DFT-PBEsol gives a neutral vacancy on the N sublattice (next to 1 Ga and 3 In) in rhombohedral ScIn$_{3}$GaN$_{5}$ in R3m (30-atom cell, from the pure elements) a defect formation energy of 1.7 eV.